Ge$_{2}$SeTe, nanosheet, both in-plane lattice constants changed by -1.5%; N12-SX (remark: doubtful: it relaxed to a cell whose proportions differ from the given one's by over 8%); ionization energy: 4.08 eV
GaAlSTeSe in P1, no. 1, -1.5% (100) biaxial strain; vdW-DF3-opt2; conduction-band effective mass: 0.26 mₑ
CaAgTeF in P4/nmm, no. 129, uniaxial [001] strain of +1%; AM05 (remark: doubtful); harmonic mean of the directional hole effective masses: 0.412 mₑ
MgCd$_{6}$ZnS$_{8}$ in P$\bar{4}$2m, no. 111, P = 1 GPa; PET-OMat-S (machine-learned potential); volume: 24.5 Å³ per atom
C$_{14}$H$_{18}$Ag$_{2}$Cl$_{4}$N$_{2}$ in C2/m, no. 12, -3% (001) biaxial strain; HSE06+D3; largest N–ligand distance in the first coordination shell: 1.346 Å; strain perpendicular to the (001) plane: 1.694 %
AgCo$_{4}$ in I4/m, no. 87, ε$_{biax}$ = +3% in the (001) plane, all other strains zero; r²SCAN; near-Fermi-level density of states (DOS, window half-width ≈ 0.2 eV): 0.818 states/eV per atom; degree of spin polarisation around E$_{F}$: -69.44 %; maximum local spin moment: 1.942 μB
MgLaNi2Bi2 in P-3m1; PBEsol+DMFT; calculated electronic band gap: 0.00 eV
Li4Pb2S5O in Cm, on the lattice of Li4Ge2S5O; HSE; calculated electronic band gap: 1.22 eV
Pt$_{5}$Ni in P4/mmm, no. 123, alternating spin-up and spin-down (100) planes; r²SCAN (remark: doubtful: differences from other cells or methods may come from unequal k-meshes, smearings or other settings); total energy relative to the FM-initialised calculation: 63.69 meV per Ni atom
LaYTa$_{2}$O$_{8}$ in C2, no. 5, +1% (001) biaxial strain; HSE06@PBE; calculated electronic band gap: 5.98 eV
TiGeO$_{4}$ in I$\bar{4}$, no. 82, ε$_{biax}$ = +1.5% in the (001) plane, all other strains zero; HSE (remark: doubtful); conduction-band effective mass: 3.75 mₑ
ScCuS$_{2}$O$_{8}$ in C2/m, no. 12; TPSS; strong-absorption onset (α = 10 μm⁻¹): 5.120 eV; R at 589 nm: 8.262 %; refractive index at a wavelength of 589 nm: 1.807; extinction coefficient at 589 nm: 0.001; refractive index at a wavelength of 193 nm: 1.820; extinction coefficient at 193 nm: 0.312